Simulation summary

| crystal | symmetry | system | theory | remark | result |
|---|---|---|---|---|---|
| ordered Cd0.125Zn0.875S0.75Se0.25 | Cm | S-site Sb (SbS) (site 1 of 6), 1/12 substitution | r²SCAN+D4 | doubtful: the moment doesn't fit the electron count, so bands are partly filled on this k-mesh | total spin moment ms of the cell 0.778 Bohr magnetons; maximum site-projected spin moment 0.207 Bohr magnetons |
| UTl3 | Pm-3m | U-site Y (YU), 1/8 substitution | HSE06 | - | density of states N(E) averaged over approximately EF ± 0.4 eV 0.397 states/eV per atom; DOS spin polarization near EF 5.84 %; total spin moment ms of the cell 3.054 Bohr magnetons; maximum site-projected spin moment 2.812 Bohr magnetons |
| Cu2CrS4 | - | neutral Cu vacancy in a sheet, 28-atom cell | r²SCAN | doubtful | total spin moment ms of the cell 1 Bohr magnetons |
| Fr2AgInCl6 | Fm-3m | In-site Mg (MgIn), 1/4 substitution | HSE06 | - | calculated widest gap in the density of states around EF 2.604 eV; calculated occupied-unoccupied gap 0.000 eV; maximum site-projected spin moment 0.093 Bohr magnetons |
| cubic double perovskite strontium aluminum niobate | - | Al-site Ga (GaAl), 1/4 substitution | PBEsol | - | energy of substitution 3.16 eV |
| BaSrPdAl(11-20) slab | R3m | t_film = 11.0 Å | HSE06 | doubtful: it includes the strain energy of another functional's geometry | E_surf 0.53 J m⁻² |
| YPt2Ni3 | P6/mmm | - | HISS | doubtful | DOS spin polarization near EF -29.05 %; maximum site-projected spin moment 0.680 Bohr magnetons |
| InAu2SnBi(001) slab | C2/m | t_film = 8.1 Å | r²SCAN | - | work function Φ 4.13 eV |